Computed values

[r2SCAN+rVV10] OH-terminated α-cristobalite SiO₂(101) with 4.9 single Si-OH groups per nm², band of the O-H stretch of hydrogen-bonded OH bonded to Si (one mode per cell) at the reacting site after the step Ta-O-H* + HfCl4 → Ta-O-HfCl3* + HCl (earlier: TaCl5 binds at O-H and loses Cl as HCl, then H2O replaces the grafted group's Cl with OH, releasing HCl (four times)), slab model with a cell area of 1.6 nm² (remark: the product may have lower forms): ⟨d⟩ of the stretching bonds = 0.977 angstrom, Cartesian harmonic force constant k coupling the two atoms along their bond = 42.3 eV/Å², H···O hydrogen-bond length = 1.85 angstrom